{"compound": "GeCSi₆", "space_group": "Pm", "method": "GFN1-xTB (tight binding)", "average DOS within approximately ±0.4 eV of the Fermi level [states/eV per atom]": 0.124, "ΔE_mix vs. P2/m GeSi₃ and P2/m CSi₃ [meV atom⁻¹]": 13.93}
{"compound": "Nb6HgSn", "space_group": "Pm-3", "method": "SevenNet-l3i5 (machine-learned potential)", "mean atomic volume [Å³ per atom]": 19.0}
{"compound": "HfPt₂SSe₅", "space_group": "Cm", "system": "two-dimensional crystal, 1 ML", "method": "PBE+D3(BJ)", "heat of formation [eV/atom]": -0.58}
{"compound": "YSc₂N₃", "space_group": "P-3m1", "system": "C dopant on a N site (CN) (next to 3 Sc and 3 Y), site fraction 1/12", "method": "DFT-PBEsol", "remark": "doubtful", "average DOS within approximately ±0.4 eV of the Fermi level [states/eV per atom]": 0.170}